formula  space group  method  energy of formation [eV per atom]  experiment
Y2TeSe3  Imm2  DFT (r2SCAN)  -1.72  -
tantalum nitride  P6_3/mmc  DFT (r2SCAN)  -1.06  TaN (phase not stated): formation enthalpy = -252.3 kJ/mol (298 K)
PtSr2  Fm-3m  DFT (r2SCAN)  -0.71  -
W2Mg3Ca3O12  R3  DFT (r2SCAN)  -2.91  -
NbOIBr  C2  r²SCAN+rVV10  -1.63  -
Sb3S4Cl  C2/m  r²SCAN+rVV10  -0.39  -
β-zirconium oxide phosphate  -  DFT (r2SCAN)  -3.09  -
TlNaB2S6  P1  r²SCAN+rVV10  -0.58  -
ScAgS2  Fd-3m  hybrid DFT (HSE06)  -1.37  -
PtKSi  Pnma  r²SCAN+rVV10  -0.42  -
Al3GaN4  Pm  hybrid DFT (HSE06)  -1.27  -
alpha2-GaTi3  -  DFT (r2SCAN)  -0.35  -